With DFT (r2SCAN), we obtain for Si substituting for In neighboring an O self-interstitial in bixbyite In$_{2}$O$_{3}$ (charge +1, on the In site with 6 O at 2.13 to 2.23 Å, atom: In with 6 O at 2.11 to 2.51 Å, 3.2 Å from the defect) an In Bader charge q (ground state) of 1.93 e and a Bader charge difference Δq of In (defective minus pristine crystal) of 0.00 e.